Calculated properties

At the r2SCAN level, SrCoO3 (Cmcm) shows a formation energy per atom of -1.86 eV per atom.
According to HSE06, Ag8Hg3Sn4NbSe16 (P1) has a calculated E<sub>gap</sub> of 0.50 eV.
According to r2SCAN, the tetragonal Hf<sub>2</sub>Co<sub>2</sub>Zn(101) surface (P4/mbm) has a γ<sub>surf</sub> of 2.08 J m⁻².
According to r2SCAN+rVV10, the monoclinic BiWSbO<sub>6</sub>(100) surface (C2) (remark: a learned potential puts a cut that couldn't be used 0.12 J/m² lower) has a χ (semilocal DFT) of 5.39 eV and a semilocal ionization energy of 7.07 eV.
According to RPA on RPBE's orbitals, for r2SCAN's lowest face, delafossite PdRhO<sub>2</sub> has a surface formation energy calculated within the random-phase approximation (RPA) of 1.42 J m⁻².
According to r2SCAN, a dilute Se solute in monoclinic Ti<sub>2</sub>NbC<sub>2</sub> (C2/c) has a ΔH<sub>sol</sub>(Se on C site) of 0.35 eV, an enthalpy of solution of Se substituting for C at the solubility limit of 2.80 eV and a ΔV per Se-for-C substitution of 13.2 Å3.
According to HSE06, tetragonal La<sub>2</sub>SnO (P4/nmm) has a calculated E<sub>gap</sub> of 0.00 eV.
At the r2SCAN level, a neutral O vacancy in Ba3SrNb2O9 (P63/m) shows a change in total supercell magnetisation on introducing a vacancy of 0.00 μ_B.
According to r2SCAN, cubic Ba<sub>3</sub>GaO (Pm-3m) has a formation energy per atom of -1.29 eV per atom.
At the r2SCAN+rVV10 level, ZnInAsTe (R3m) shows a total magnetic moment per atom of 0.00 μB per atom.
According to r2SCAN, the (110) facet of cubic UB<sub>12</sub> (uranium dodecaboride) (Fm-3m) has a γ<sub>surf</sub> of 3.33 J m⁻².
At the r2SCAN level, tetragonal V<sub>4</sub>Pd<sub>5</sub> (I4/mmm) shows a theoretical density of 9.39 g/cm^3, a signed distance to the hull of all other phases (positive above) of 41 meV per atom, a cohesive energy E<sub>c</sub> of 4.58 eV per atom and a DOS at the Fermi level of 0.64 per eV per atom.
At the r2SCAN level, cubic PrNiBi (F-43m) shows a formation energy per atom of -0.72 eV per atom.
At the r2SCAN+rVV10 level, tetragonal LaSnBi (P4/nmm) shows a volume per atom of 31.3 Å^3/atom.
At the r2SCAN level, olivine-type Ca<sub>2</sub>SiSe<sub>4</sub> shows a formation energy per atom of -1.55 eV per atom.
According to r2SCAN, triclinic Cd<sub>7</sub>Al<sub>8</sub>SnSb<sub>8</sub>Te<sub>8</sub> (P1) has an electronic contribution to the dielectric constant from r2SCAN of 9.72.